Computed values

At the GFN1-xTB (tight binding) level, InGa2Al3P6 [#8] (ε_[001] = -0.8%, uniaxial) shows a strain energy of 0.288 meV/atom and a longitudinal stress in uniaxial tension (+) or compression (−) of -0.510 GPa. According to PBE+D3(BJ), HfSSe [#10] (+1.5% (100) biaxial strain) has a strain energy of 4.169 meV/atom and an average in-plane stress (σ_xx + σ_yy)/2 (tensile > 0) of 2.188 GPa. At the CHGNet 0.3.0 (machine-learned potential) level, Na2CrFeF6 [C2/m] (-1% biaxial strain in the (001) plane) shows a strain energy of 0.576 meV/atom and an average in-plane stress (σ_xx + σ_yy)/2 (tensile > 0) of -0.801 GPa. At the LDA level, wurtzite aluminium nitride (ε_[11-20] = +1%, uniaxial) shows a strain energy of 1.025 meV/atom and a longitudinal stress in uniaxial tension (+) or compression (−) of 3.154 GPa. At the SevenNet-0 (machine-learned potential) level, EuMnCoAs2 [#119] (ε_[110] = -1.2%, uniaxial) shows a strain energy of 0.534 meV/atom and a longitudinal stress in uniaxial tension (+) or compression (−) of -0.805 GPa. According to LDA, Ge2As2Te5 [#164] (-2% (0001) biaxial strain) has a strain energy of 7.121 meV/atom and an average in-plane stress (σ_xx + σ_yy)/2 (tensile > 0) of -2.135 GPa. At the SevenNet-l3i5 (machine-learned potential) level, MgZn2O3 [#44] (+3% (001) biaxial strain) shows a strain energy of 6.006 meV/atom and an average in-plane stress (σ_xx + σ_yy)/2 (tensile > 0) of 2.500 GPa. According to PET-OMAD-S (machine-learned potential), CdZn5O6 [Cm] (+1.2% biaxial strain in the (100) plane) has a strain energy of 2.235 meV/atom and an average in-plane stress (σ_xx + σ_yy)/2 (tensile > 0) of 2.405 GPa. According to PET-OMAD-S (machine-learned potential), Sr2AsH [#123] (-3% (001) biaxial strain) has a strain energy of 15.65 meV/atom and an average in-plane stress (σ_xx + σ_yy)/2 (tensile > 0) of -3.428 GPa. According to rev-vdW-DF2, Ge4SSe3 [Pm] (-3% biaxial strain in the (001) plane, other dimensions held) has a strain energy of 15.09 meV/atom and an average in-plane stress (σ_xx + σ_yy)/2 (tensile > 0) of -3.727 GPa. According to rigid-ion Morse (force field), MgZn6O7 [#12] (uniaxially strained by +2.4% along [010], zero transverse strain) has a strain energy of 5.259 meV/atom and a longitudinal stress in uniaxial tension (+) or compression (−) of 7.466 GPa. According to PET-MAD-S 1.6 (machine-learned potential), wurtzite ZnO [P63mc] (-2% uniaxial strain along [11-20]) has a strain energy of 1.868 meV/atom and a longitudinal stress in uniaxial tension (+) or compression (−) of -2.450 GPa.